Tungsten hopping between interstitial positions in TiSi2 (Cmcm) (axes a < c < b) was studied in r²SCAN, where its μ(W) at the transition state equals 0 μ_B, its saddle-point relaxation volume equals 29.0 Å³, its shortest W-Si interatomic distance at the saddle point equals 2.33 Å and its shortest W-Ti interatomic distance at the saddle point equals 2.63 Å.